Simulation summary

bare W(110) surface versus an amorphous Si₃N₄ surface with 4.3 NH₂ per nm² and 4.3 NH per nm², initial uptake of (tert-butylimido)tris(dimethylamido)tantalum after the inhibitor (dimethylamino)trimethylsilane (100 Pa; a layer with a one-molecule gap in each cell wherever it stays), precursor partial pressure 10 Pa by transition-state theory on r2SCAN+rVV10 (no better than guessing on published processes) (remark: this method missed its lab check on sticking probabilities; first steps on ideal surfaces, not a film's selectivity; one patch of a glass that a learned potential made; the limits are for a further step that takes 1 s or no time; the slab has a lower form; this approach missed its lab check on selectivity; uptake on W(110) is rough) => minimum log10 ratio of the uptake rate on W(110) to that on Si₃N₄ at 250 °C 1.1, minimum log10 ratio of the uptake rate on W(110) to that on Si₃N₄ at 350 °C -1.4, upper estimate of log10 of the uptake rate on W(110) relative to Si₃N₄ at 250 °C 2.5, upper estimate of log10 of the uptake rate on W(110) relative to Si₃N₄ at 350 °C 3.4